Computed values

At the the study of adsorption in HSE06 (starting from r2SCAN's structures) level, the (111) surface of Ge12Si5 (space group Fd-3m) (slab: large) shows an adsorption energy of H by HSE06 of -0.31 eV.
According to r2SCAN meta-GGA, the tungsten nickel antimonide WNi₈Sb (space group R3̄m, No. 166) has a formation energy of 0.02 eV per atom.
According to r2SCAN meta-GGA, the (101̄1) face of Hf₂(CN₂)N₂ (space group P3̄m1, No. 164) has an adsorption energy of whole H2 in r2SCAN of -0.13 eV.
At the r2SCAN+rVV10 level, the (101) face of palladium ruthenium telluride PdRuTe₄ (space group P2₁/c, No. 14) shows a work function of 4.88 eV.